Formula	System	Theory	Remark	C(2p) character of the attached electron's orbital in the anion's rearranged structure [%]	N(2p) character of the attached electron's orbital in the anion's rearranged structure [%]	H(1s) character of the attached electron's orbital in the anion's rearranged structure [%]	Ge(4p) character of the attached electron's orbital in the anion's rearranged structure [%]	C(2s) character of the attached electron's orbital in the anion's rearranged structure [%]	Excess-electron MO character beyond the occupied free-atom AO shells in the rearranged anion [%]
gaseous Ge(Me-amd)2	name: bis(N,N'-dimethylacetamidinato)germanium	ωB97M-V//ωB97X-D3(BJ)	the ion is at best metastable	41	28	10	8	4	7